Simulation summary

compound & space group & functional & AFQMC cohesive energy [eV atom⁻¹] & fraction of the cohesive energy due to electron correlation [%] \\
\hline
ordered Al2CSe0.5S0.5 & #160 & AFQMC on cohesion (with the RPA's size correction) & 5.07 & 33 \\
B2BeC2 & #59 & AFQMC on cohesion (with the RPA's size correction) & 6.282 & 25 \\
ordered InAs0.25P0.75 & #121 & AFQMC on cohesion (with the RPA's size correction) & 3.33 & 49 \\
Al2CS & I-42d & AFQMC on cohesion (with the RPA's size correction) & 5.185 & 32 \\
ordered Ba0.5Ca0.5F2 & #36 & AFQMC on cohesion (with the RPA's size correction) & 5.322 & 24 \\
Mg5P8 & C2/m & AFQMC on cohesion (with the RPA's size correction) & 3.30 & 53 \\
T2-Al2C2Mg & - & AFQMC on cohesion (with the RPA's size correction) & 4.956 & 34 \\
AlNaO2 & #227 & AFQMC on cohesion (with the RPA's size correction) & 5.11 & 31 \\
Mg2P2Zn & #156 & AFQMC on cohesion (with the RPA's size correction) & 2.95 & 47 \\
AgGaMg2Te4 & #121 & AFQMC on cohesion (with the RPA's size correction) & 3.00 & 40 \\
ilmenite-type GeO3Zn & - & AFQMC on cohesion (with the RPA's size correction) & 4.55 & 43 \\
CdGeIn2N4 & #121 & AFQMC on cohesion (with the RPA's size correction) & 3.815 & 57 \\
OSr2Te & #129 & AFQMC on cohesion (with the RPA's size correction) & 4.59 & 33 \\
Ba5O6Sr & #12 & AFQMC on cohesion (with the RPA's size correction) & 5.11 & 40 \\
Mg3N4W & #31 & AFQMC on cohesion (with the RPA's size correction) & 5.144 & 47 \\
BeCa2N2 & #139 & AFQMC on cohesion (with the RPA's size correction) & 4.44 & 40 \\